We ran DFT-LDA on a two-dimensional structure of orthorhombic CdSn$_7$O$_8$ in Pmm2, orthorhombic (1-layer) and found that its formation energy is -1.33 eV per atom.

When hexagonal Ta$_2$MoN$_3$ in P$\bar{6}$m2, hexagonal is calculated with PET-OMat-S (machine-learned potential), the formation energy is -0.91 eV per atom.

When triclinic Na$_4$MoN$_2$SO in P1, triclinic is calculated with GAM (remark: doubtful: it includes the strain energy of another functional's geometry), the formation energy is -0.68 eV per atom.

When trigonal Mn$_2$PtNi$_9$ in P$\bar{3}$m1, trigonal is calculated with GGA-PBEsol, the formation energy is -0.06 eV per atom.

We ran r²SCAN on tetragonal Cs$_5$AgBr$_4$ in I4/mmm, tetragonal and found that its formation energy is -1.66 eV per atom.

When ScPdCuSn in F-43m is calculated with PET-MAD-S 1.6 (machine-learned potential), the formation energy is -0.65 eV per atom.

When trigonal Hf$_3$Zr$_3$FeSe$_2$ in P31m, trigonal is calculated with r2SCAN+rVV10, the formation energy is -0.66 eV per atom.

When monoclinic Fe$_2$PtCo$_5$Ni in Cm, monoclinic is calculated with GGA-PBEsol, the formation energy is -0.02 eV per atom.

When tetragonal ScZrTiAl in P4/nmm, tetragonal is calculated with WC (remark: doubtful: it includes the strain energy of another functional's geometry), the formation energy is -0.24 eV per atom.

We ran GGA-PBEsol on monoclinic MgLu$_3$Rh$_3$ZnCu in Pm, monoclinic and found that its formation energy is -0.60 eV per atom.

When monoclinic TaMo$_3$S$_6$Te$_2$ in Cm, monoclinic is calculated with PET-OMAD-S (machine-learned potential) (remark: doubtful: it includes the strain energy of another functional's geometry), the formation energy is -0.83 eV per atom.

When monoclinic LaAlSiO$_5$ in C2/c, monoclinic is calculated with OFR2, the formation energy is -3.20 eV per atom.

We ran WC on orthorhombic CuAgSn$_8$ in C222, orthorhombic (remark: doubtful: it includes the strain energy of another functional's geometry) and found that its formation energy is -0.01 eV per atom.

We ran GGA-PBEsol on Sr2PtSn6 in P-3m1 and found that its formation energy is -0.55 eV per atom.

When tetragonal Y$_3$AgCu$_2$ in P4/mmm, tetragonal is calculated with GGA-PBEsol, the formation energy is -0.26 eV per atom.

When monoclinic La$_4$Pd$_4$ZnSn$_3$ in Pm, monoclinic is calculated with HSE, the formation energy is -1.01 eV per atom.

When monoclinic Mo$_4$Rh$_8$Co$_3$Ni in Cm, monoclinic is calculated with MACE-MPA-0 (machine-learned potential), the formation energy is -0.15 eV per atom.

When tetragonal CaPd$_2$GeSi in I4mm, tetragonal is calculated with HSE (remark: doubtful: it includes the strain energy of another functional's geometry), the formation energy is -0.83 eV per atom.

We ran HSE on TaPt8 in I4/mmm (remark: doubtful: it includes the strain energy of another functional's geometry) and found that its formation energy is -0.51 eV per atom.

When NiAu8 in I4/mmm is calculated with mBEEF (remark: doubtful: it includes the strain energy of another functional's geometry), the formation energy is 0.02 eV per atom.

We ran rVV10 on a two-dimensional structure of orthorhombic SnS (tin monosulfide) in Cmc2$_1$, orthorhombic (1-layer) and found that its formation energy is -0.48 eV per atom.

We ran MACE-MPA-0 (machine-learned potential) on monoclinic AgCu$_4$ in C2/m, monoclinic and found that its formation energy is 0.07 eV per atom.

We ran MACE-MPA-0 (machine-learned potential) on tetragonal Ba$_2$TbNbO$_6$ in I4/m, tetragonal and found that its formation energy is -3.20 eV per atom.

When Nb6Ni7 in R-3m is calculated with r²SCAN, the formation energy is -0.21 eV per atom.

We ran GAM on WRuNi2 in I-4m2 (remark: doubtful: it includes the strain energy of another functional's geometry) and found that its formation energy is 0.04 eV per atom.

We ran rVV10 on orthorhombic Pb$_3$CdSSe$_3$ in Imm2, orthorhombic and found that its formation energy is -0.53 eV per atom.

We ran GGA-PBEsol on tetragonal Sc$_5$RhAg$_4$ in P4/mmm, tetragonal and found that its formation energy is -0.43 eV per atom.

When CaV2Ga4 in I4/mmm is calculated with GGA-PBEsol, the formation energy is -0.34 eV per atom.

When rhombohedral Te$_4$O$_9$ in R$\bar{3}$, rhombohedral is calculated with DFT-LDA (remark: doubtful: it includes the strain energy of another functional's geometry), the formation energy is -1.34 eV per atom.

We ran GGA-PBEsol on hexagonal Sc$_2$N in P6$_3$mc, hexagonal and found that its formation energy is -1.38 eV per atom.

We ran r²SCAN on tetragonal BeZnGe$_2$As$_4$ in I$\bar{4}$, tetragonal and found that its formation energy is -0.23 eV per atom.

When ScCr2Te4 in C2/m is calculated with SevenNet-0 (machine-learned potential), the formation energy is -0.61 eV per atom.